Calculated properties

1. Sc₃Fe₂Si₃ (Cmcm, #63): r²SCAN elastic shear modulus 85 GPa, Young modulus 203 GPa